Calculated properties

According to transition-state theory on PBEsol, a single Y adatom on one-layer WS<sub>2</sub> (remark: the same calculation in r2SCAN+rVV10 missed its lab check on barriers; assumes that the spin changes freely along the path; the prefactor is assumed, and may be tenfold off) has a rate per path of hopping in the easiest direction (25 °C) of 2300 s⁻¹, a rate per path of hopping in the easiest direction (100 °C) of 230000 s⁻¹, a rate per path of hopping in the easiest direction (250 °C) of 4.6e+07 s⁻¹ and a rate per path of hopping in the easiest direction (400 °C) of 9.3e+08 s⁻¹.
According to transition-state theory on r2SCAN+rVV10 with rev-vdW-DF2's prefactor, Na adatom on θ-TaN(0001) with 1 ML NH at the next N sites (remark: this method missed its lab check on barriers; the program warned about an electronic state; the slab's magnetism may be an artefact; an idealized termination) has a rate per path of hopping in the easiest direction (25 °C) of 1.5e+07 s⁻¹, a rate per path of hopping in the easiest direction (100 °C) of 1.9e+08 s⁻¹, a rate per path of hopping in the easiest direction (250 °C) of 3.6e+09 s⁻¹ and a rate per path of hopping in the easiest direction (400 °C) of 1.9e+10 s⁻¹.
At the transition-state theory on PBEsol with r2SCAN+rVV10's prefactor level, a single V adatom on bare AlN(10-10) (remark: the same calculation in r2SCAN+rVV10 missed its lab check on barriers; assumes that the spin changes freely along the path; the prefactor is assumed, and may be tenfold off) shows a rate per path of hopping in the easiest direction (25 °C) of 0.073 s⁻¹, a rate per path of hopping in the easiest direction (100 °C) of 56 s⁻¹, a rate per path of hopping in the easiest direction (250 °C) of 110000 s⁻¹ and a rate per path of hopping in the easiest direction (400 °C) of 7.5e+06 s⁻¹.
At the transition-state theory on r2SCAN+rVV10 level, a Sn adatom on Cu(111) (remark: this method missed its lab check on barriers; only a scale, as the barrier is under 3 kT) shows a rate per path of hopping in the easiest direction (25 °C) of 1.9e+11 s⁻¹, a rate per path of hopping in the easiest direction (100 °C) of 2.7e+11 s⁻¹, a rate per path of hopping in the easiest direction (250 °C) of 4.2e+11 s⁻¹ and a rate per path of hopping in the easiest direction (400 °C) of 5.2e+11 s⁻¹.
According to transition-state theory on RPBE with r2SCAN+rVV10's prefactor, a single Ag adatom on Al(111) under 3% of biaxial compression (remark: not checked against measurements; only a scale, as the barrier is under 3 kT) has a rate per path of hopping in the easiest direction (25 °C) of 1.2e+11 s⁻¹, a rate per path of hopping in the easiest direction (100 °C) of 1.9e+11 s⁻¹, a rate per path of hopping in the easiest direction (250 °C) of 3.3e+11 s⁻¹ and a rate per path of hopping in the easiest direction (400 °C) of 4.5e+11 s⁻¹.
According to transition-state theory on rev-vdW-DF2, a single Sn adatom on one-layer MoTe<sub>2</sub> (remark: the same calculation in r2SCAN+rVV10 missed its lab check on barriers; relaxed in another spin state, of nearly the same energy; assumes that the spin changes freely along the path; functionals disagree on its spin; the prefactor is assumed, and may be tenfold off; only a scale, as the barrier is under 3 kT) has a rate per path of hopping in the easiest direction (250 °C) of 1.2e+12 s⁻¹ and a rate per path of hopping in the easiest direction (400 °C) of 2.5e+12 s⁻¹.
According to transition-state theory on r2SCAN+rVV10 with PBEsol's prefactor, an In adatom on Pd(111) (remark: this method missed its lab check on barriers; the slab's magnetism may be an artefact) has a rate per path of hopping in the easiest direction (25 °C) of 2.5e+10 s⁻¹ and a rate per path of hopping in the easiest direction (100 °C) of 5.6e+10 s⁻¹.
At the transition-state theory on r2SCAN+rVV10 with RPBE's prefactor level, a single Ag adatom on 3% biaxially tensile-strained Co(0001) (remark: not checked against measurements; only a scale, as the barrier is under 3 kT) shows a rate per path of hopping in the easiest direction (25 °C) of 1.4e+11 s⁻¹, a rate per path of hopping in the easiest direction (100 °C) of 2.1e+11 s⁻¹, a rate per path of hopping in the easiest direction (250 °C) of 3.3e+11 s⁻¹ and a rate per path of hopping in the easiest direction (400 °C) of 4.2e+11 s⁻¹.